DFT results

Al3IrMg2 in R-3m by DFT-r2SCAN => out-of-plane (c-axis) ρλ product 15.39 10⁻¹⁶ Ω m²
AuIrY2C in P4/mmm by DFT-r2SCAN => out-of-plane (c-axis) ρλ product 15.65 10⁻¹⁶ Ω m²